Simulation summary

Compound & Theory & Remark & Formation energy of the defect [eV] \\
\hline
three-coordinated O vacancy next to the La dopant in HfO₂ (Δμ(O) = −4.5 eV) & VASP (HSE06 single points, Freysoldt) & Fermi level 2 eV below the conduction edge & 2.72 \\